Simulation summary

| compound | case | theory | remark | result |
|---|---|---|---|---|
| InGaZnO4 (amorphous, low density, 5.24 g/cm³) | O vacancy (charge +1; the missing O was bonded to 1 Ga and 3 Zn; nearest metals Ga at 1.8 Å, Zn at 2.5 Å, Zn at 2.5 Å, Zn at 2.7 Å and Zn at 3.7 Å) | LAK on r2SCAN geometries | not checked against measurements; a learned potential made the glass; this form is never the stable one in HSE06 | rms EPR linewidth ΔB_rms (whole pattern, In, Ga and H hyperfine structure) 106.4 mT; rms width of the whole ESR spectrum from In, Ga and H hyperfine coupling with the dominant nucleus omitted 8.7 mT; spin participation ratio (as a fraction of a cell of about 170 atoms) 0.028 |
| amorphous mixed oxide of indium, gallium and zinc in the atomic proportions 2:1:2 | O vacancy (charge +1; the missing O was bonded to 2 In and 2 Zn; nearest metals Zn at 1.8 Å, Zn at 1.9 Å, In at 2.2 Å, In at 2.6 Å and Ga at 3.3 Å) | LAK on r2SCAN geometries | not checked against measurements; a learned potential made the glass; it may ionize in a larger cell; this form is never the stable one in HSE06 | rms EPR linewidth ΔB_rms (whole pattern, In, Ga and H hyperfine structure) 21.6 mT; rms width of the whole ESR spectrum from In, Ga and H hyperfine coupling with the dominant nucleus omitted 8.4 mT; spin participation ratio (as a fraction of a cell of about 160 atoms) 0.077 |